First-principles data

Ti2Ni2Ga (space group Immm) was studied in DFT (r2SCAN), where its electronic DOS at the Fermi energy equals 0.83 per eV per atom.

Within DFT (r2SCAN), tetragonal Cr2FeNi9 (space group P4/mmm, No. 123) is found to have an electronic DOS at the Fermi energy of 0.96 per eV per atom.

tetragonal Mg2TiZn3 (space group P4/mmm, No. 123) was studied in DFT (r2SCAN), where its electronic DOS at the Fermi energy equals 0.40 per eV per atom.

Within DFT (r2SCAN), cubic YMgHg2 (space group Fm-3m, No. 225) is found to have an electronic DOS at the Fermi energy of 0.29 per eV per atom.

Pd4Si (space group Cmmm) was studied in DFT (r2SCAN), where its electronic DOS at the Fermi energy equals 0.37 per eV per atom.

tetragonal Ir2MoAl (space group P4/mmm, No. 123) was studied in DFT (r2SCAN), where its electronic DOS at the Fermi energy equals 0.24 per eV per atom.

cubic Ca3Ir4Ge13 (space group Pm-3n, No. 223) was studied in DFT (r2SCAN), where its electronic DOS at the Fermi energy equals 0.34 per eV per atom.

Pd6SnBi2 (space group I4mm) was studied in DFT (r2SCAN), where its electronic DOS at the Fermi energy equals 0.37 per eV per atom.

monoclinic NiPt6Cu5 (space group P2/m, No. 10) was studied in DFT (r2SCAN), where its electronic DOS at the Fermi energy equals 0.66 per eV per atom.

Within DFT (r2SCAN), hexagonal FeRu6P4 (space group P-6m2, No. 187) is found to have an electronic DOS at the Fermi energy of 0.36 per eV per atom.

Within DFT (r2SCAN), La4PN2 (space group Cmcm) is found to have an electronic DOS at the Fermi energy of 0.48 per eV per atom.

hexagonal ordered HfSb0.5As0.5 (space group P6_3/mmc, No. 194) was studied in DFT (r2SCAN), where its electronic DOS at the Fermi energy equals 0.23 per eV per atom.

Within DFT (r2SCAN), tetragonal YAuP2 (space group P4/nmm, No. 129) is found to have an electronic DOS at the Fermi energy of 0.21 per eV per atom.

monoclinic ZrTi5 (space group C2/c, No. 15) was studied in DFT (r2SCAN), where its electronic DOS at the Fermi energy equals 0.77 per eV per atom.

orthorhombic Ba2AuSi3 (space group Fmmm, No. 69) was studied in DFT (r2SCAN), where its electronic DOS at the Fermi energy equals 0.16 per eV per atom.

Y10Ga3Te3 (space group P-62m) was studied in DFT (r2SCAN), where its electronic DOS at the Fermi energy equals 0.59 per eV per atom.